Simulation summary

When BaAu6In4 [P-6] is calculated with r²SCAN, the energy width ΔE of the hyperbolic window is 0.00 eV and the average imaginary part of the interband relative permittivity (800–2500 nm) is 56.
We ran r²SCAN on monoclinic Pd<sub>3</sub>SnSb [Cm, No. 8] and found that its energy width ΔE of the hyperbolic window is 0.00 eV and its average imaginary part of the interband relative permittivity (800–2500 nm) is 34.
When orthorhombic Ca<sub>3</sub>Pd<sub>3</sub>Au [Cmcm, No. 63] is calculated with r²SCAN, the energy width ΔE of the hyperbolic window is 0.00 eV and the average imaginary part of the interband relative permittivity (800–2500 nm) is 30.
We ran r²SCAN on hexagonal Zr<sub>6</sub>RhSe<sub>2</sub> [P-62m, No. 189] and found that its energy width ΔE of the hyperbolic window is 0.00 eV and its average imaginary part of the interband relative permittivity (800–2500 nm) is 46.
When tetragonal YPtGa<sub>5</sub> [P4/mmm, No. 123] is calculated with r²SCAN, the energy width ΔE of the hyperbolic window is 0.00 eV and the average imaginary part of the interband relative permittivity (800–2500 nm) is 27.
When Mg3Pd2Zn2Ga4 [P-3m1] is calculated with r²SCAN, the energy width ΔE of the hyperbolic window is 0.00 eV and the average imaginary part of the interband relative permittivity (800–2500 nm) is 45.
When orthorhombic Ca<sub>2</sub>Ni<sub>2</sub>Si [Immm, No. 71] is calculated with r²SCAN, the energy width ΔE of the hyperbolic window is 0.55 eV and the average imaginary part of the interband relative permittivity (800–2500 nm) is 18.
We ran r²SCAN on rhombohedral Ca<sub>3</sub>Mg<sub>2</sub>Al<sub>7</sub> [R-3m, No. 166] and found that its energy width ΔE of the hyperbolic window is 0.00 eV and its average imaginary part of the interband relative permittivity (800–2500 nm) is 47.
We ran r²SCAN+rVV10 on tetragonal Ag<sub>4</sub>SnTe<sub>5</sub> [I4/m, No. 87] and found that its energy width ΔE of the hyperbolic window is 0.00 eV and its average imaginary part of the interband relative permittivity (800–2500 nm) is 26.
We ran r²SCAN on orthorhombic Ca<sub>2</sub>Mg<sub>3</sub>Sn<sub>4</sub> [Cmce, No. 64] and found that its energy width ΔE of the hyperbolic window is 0.00 eV and its average imaginary part of the interband relative permittivity (800–2500 nm) is 45.
When tetragonal MgZr<sub>3</sub>Mn<sub>2</sub> [P4/mmm, No. 123] is calculated with r²SCAN, the energy width ΔE of the hyperbolic window is 0.00 eV and the average imaginary part of the interband relative permittivity (800–2500 nm) is 32.
We ran r²SCAN on SrYAu2 [P4/mmm] and found that its energy width ΔE of the hyperbolic window is 0.00 eV and its average imaginary part of the interband relative permittivity (800–2500 nm) is 23.
When orthorhombic Ca<sub>2</sub>Au<sub>3</sub>In [Imm2, No. 44] is calculated with r²SCAN, the energy width ΔE of the hyperbolic window is 0.00 eV and the average imaginary part of the interband relative permittivity (800–2500 nm) is 33.
When La2Au3Ge [Fmmm] is calculated with r²SCAN, the energy width ΔE of the hyperbolic window is 0.00 eV and the average imaginary part of the interband relative permittivity (800–2500 nm) is 36.
When orthorhombic LaZr<sub>2</sub>Si<sub>4</sub> [Immm, No. 71] is calculated with r²SCAN, the energy width ΔE of the hyperbolic window is 0.00 eV and the average imaginary part of the interband relative permittivity (800–2500 nm) is 36.
When SrMg3Ga2 [Immm] is calculated with r²SCAN, the energy width ΔE of the hyperbolic window is 0.00 eV and the average imaginary part of the interband relative permittivity (800–2500 nm) is 24.